gaseous MgCp(NEt2), name: (cyclopentadienyl)(diethylamido)magnesium by binary-encounter-Bethe (BEB) theory on G0W0 levels//ωB97X-D3(BJ) (remark: not checked against measurements) → electron energy at the ionization cross section maximum 70 eV